## Al solute at the Σ9 (221)[1-10] STGB in fcc Cu, substitutional solute on the Cu site, 2.61 atoms nm⁻²
r²SCAN + Landauer transport results
remark: this method missed its lab check on pure metals' clean boundaries; the solute hardly binds there; the solute's site lies off the boundary plane; may not be converged
excess specific resistance relative to the clean boundary: 0.025 fΩ m²
resistance-area product: 0.274 fΩ m²
R̄: 23.8 %
Landauer G/A: 0.8680 ×10¹⁵ S/m²

## W at the Σ5 (210)[001] symmetric tilt grain boundary in fcc Rh, substituting for Rh, 1.24 solute atoms per nm²
PBEsol + Landauer transport results
remark: the same calculation in r2SCAN missed its lab check on pure metals' clean boundaries; may not be converged
excess specific resistance relative to the clean boundary: 0.052 fΩ m²
resistance-area product: 0.369 fΩ m²
R̄: 46.4 %
Landauer G/A: 1.256 ×10¹⁵ S/m²

## tantalum replacing molybdenum at a (112)[1-10] symmetrical tilt boundary in C11b MoSi2, areal solute density 4.89 atoms/nm²
LAK + Landauer transport results
remark: the same calculation in r2SCAN missed its lab check on pure metals' clean boundaries; may not be converged; sensitive to the cell, as the crystal has few channels
excess specific resistance relative to the clean boundary: 38.4 fΩ m²
resistance-area product: 54.8 fΩ m²
R̄: 86.4 %
Landauer G/A: 0.01578 ×10¹⁵ S/m²

## aluminum at a Σ13 (431)[-111] symmetrical tilt grain boundary in body-centered cubic molybdenum, substitutional solute on the Mo site, 0.99 atoms nm⁻²
PBEsol + Landauer transport results
remark: the same calculation in r2SCAN missed its lab check on pure metals' clean boundaries; may not be converged
excess specific resistance relative to the clean boundary: 0.077 fΩ m²
resistance-area product: 0.847 fΩ m²
R̄: 51.0 %
Landauer G/A: 0.6021 ×10¹⁵ S/m²

## Ru-substituted Σ27 (1 -4 1)/(-11 -4 5) asymmetric boundary (Al site, θ = 35.4°) of CsCl-type RuAl, lowest-energy candidate structure, antisites per unit area: 1.77 nm⁻²
LAK + Landauer transport results
remark: the same calculation in r2SCAN missed its lab check on pure metals' clean boundaries; includes any change in the boundary's own structure; without spin, though a magnetic state lies lower
excess specific resistance relative to the clean boundary: 0.24 fΩ m²

## interstitial C at the Σ11 (113)[1-10] symmetric tilt grain boundary in L12 Al3Sc, areal solute density 0.9 atoms/nm²
LAK + Landauer transport results
remark: the same calculation in r2SCAN missed its lab check on pure metals' clean boundaries; may not be converged
excess specific resistance relative to the clean boundary: 0.1 fΩ m²
resistance-area product: 1.88 fΩ m²
R̄: 51.8 %
Landauer G/A: 0.2754 ×10¹⁵ S/m²

## interstitial C at the Σ5 (210)[001] symmetric tilt grain boundary in CsCl-type NiAl, 5.45 solute atoms per nm²
LAK + Landauer transport results
remark: the same calculation in r2SCAN missed its lab check on pure metals' clean boundaries; the solute changed the boundary's structure; may not be converged
excess specific resistance relative to the clean boundary: 0.125 fΩ m²
resistance-area product: 0.977 fΩ m²
R̄: 49.8 %
Landauer G/A: 0.5095 ×10¹⁵ S/m²

## asymmetric 104° (2 -3 5)/(-1 0 -1) GB in MnP-type NiSi with interstitial O, MLIP stability rank 3/156 (rank 1 most stable), solute coverage 0.79 atoms/nm²
LAK + Landauer transport results
remark: the same calculation in r2SCAN missed its lab check on pure metals' clean boundaries; the solute changed the boundary's structure; may depend on the cell's size; may not be converged
excess specific resistance relative to the clean boundary: -0.25 fΩ m²
resistance-area product: 1.76 fΩ m²
mean reflection coefficient for electrons arriving from the (2 -3 5) grain: 49.4 %
mean reflection coefficient for electrons arriving from the (-1 0 -1) grain: 52.9 %
Landauer G/A: 0.2907 ×10¹⁵ S/m²

## F at a (10-11)[1-210] STGB in hcp Ru, substitutional solute on the Ru site, 7.6 atoms nm⁻²
PBEsol + Landauer transport results
remark: the same calculation in r2SCAN missed its lab check on pure metals' clean boundaries; the solute changed the boundary's structure
excess specific resistance relative to the clean boundary: 0.457 fΩ m²
resistance-area product: 0.741 fΩ m²
R̄: 54.5 %
Landauer G/A: 0.7356 ×10¹⁵ S/m²

## Ag substituting for Si at the Σ11 (113)[1-10] symmetric tilt grain boundary in fluorite CoSi2, areal solute density 1.07 atoms/nm²
PBEsol + Landauer transport results
remark: the same calculation in r2SCAN missed its lab check on pure metals' clean boundaries; may not be converged
excess specific resistance relative to the clean boundary: 0.11 fΩ m²
resistance-area product: 1.98 fΩ m²
R̄: 61.6 %
Landauer G/A: 0.3114 ×10¹⁵ S/m²

## B at the Σ = 9 (114)[1-10] symmetric tilt grain boundary in bcc W, interstitial solute, 1.17×10¹⁴ atoms/cm²
PBEsol with spin–orbit coupling + Landauer transport results
remark: the same calculation in r2SCAN missed its lab check on pure metals' clean boundaries; may not be converged
excess specific resistance relative to the clean boundary: -0.030 fΩ m²
resistance-area product: 1.57 fΩ m²
R̄: 55.9 %
Landauer G/A: 0.3563 ×10¹⁵ S/m²

## Mn substituting for Si at the (011) twin boundary in C54 TiSi2, 3.53 solute atoms per nm², with a the shortest axis and c the longest
PBEsol + Landauer transport results
remark: the same calculation in r2SCAN missed its lab check on pure metals' clean boundaries; what a magnetic solute adds depends strongly on the functional; the functionals differ on the solute's moment; may not be converged
excess specific resistance relative to the clean boundary: 1.05 fΩ m²
resistance-area product: 1.83 fΩ m²
R̄: 52.8 %
Landauer G/A: 0.2886 ×10¹⁵ S/m²